Simulation summary

## ZnSiN2 [No. 166]
PBEsol results
signed birefringence (nε − nω): 0.158

## Sn2SiGe3 [P3m1]
r2SCAN results
volume per atom: 26.3 Å³/atom

## Na2LiRhCl6 [No. 146]
HSE06 results
minimum optical phonon frequency ω_min at the Γ point (imaginary modes negative): 65.94 cm^-1

## Ba2CaMoO6 [No. 12]
HISS results
minimum optical phonon frequency ω_min at the Γ point (imaginary modes negative): 19.37 cm^-1

## ordered MgTe0.2Se0.8 [No. 71]
r2SCAN results
formation energy: -1.34 eV per atom

## MgNiO2 [No. 47], under uniaxial strain of -3% in the [001] direction
AM05 results
theoretical E_gap: 0.50 eV

## TiSe2 [No. 166]
MN12-L results
D(E) averaged from about 0.2 eV below to about 0.2 eV above EF: 0.607 states/eV per atom
average electron speed at the Fermi level: 12.30 10⁵ m/s

## Se2Br [No. 12], at the lattice parameters of Se2Cl
LDA results
minimum optical phonon frequency ω_min at the Γ point (imaginary modes negative): 52.67 cm^-1

## Sr2Mg2Au2SiGe3 [No. 5]
PET-OMat-S (machine-learned potential) results
volume per atom: 21.9 Å³/atom

## TiSiN2O [Cc]
PET-OMAD-S (machine-learned potential) results
remark: without LO-TO splitting
highest Γ-point phonon frequency: 940 cm^-1

## Ag3CuIn2 [Pm]
r2SCAN results
minimum optical phonon frequency ω_min at the Γ point (imaginary modes negative): 55.82 cm^-1

## Cu2CdSiS2Se2 [No. 42], at a pressure of 2 GPa
evGW0@r²SCAN results
theoretical minimum direct band gap: 1.537 eV

## ordered CdSe0.4Te0.6 [No. 160]
HSE12s+SOC results
theoretical E_gap: 0.81 eV
measured: CdSe0.4Te0.6 (alloy): band gap 1.32 eV (minimum of gap versus composition)

## In3GaPAs3 [R3m]
LDA results
volume per atom: 25.5 Å³/atom

## Sr4AsBiO [No. 107], at the lattice parameters of Sr4PBiO
HISS results
theoretical E_gap: 1.92 eV

## ordered Sn0.1Ge0.3Si0.6 [No. 119]
PBE0 results
volume per atom: 22.1 Å³/atom